Within transition-state theory on optB88-vdW//r²SCAN+rVV10, HfCl4 adsorbed on a full inhibitor layer of aniline (bound by aniline → C6H6N* + H*; 1.7 per nm²), less one molecule per cell, on bare amorphous HfO2 (1.19 nm² cell, gas at 10 Pa) (remark: not checked against measurements; one patch of a glass that a learned potential made; the reference layer relaxed to a lower form; with estimated vibrations) is found to have a log10 of the equilibrium fractional coverage by the intact molecule, ignoring reactions (250 °C) of 0.0.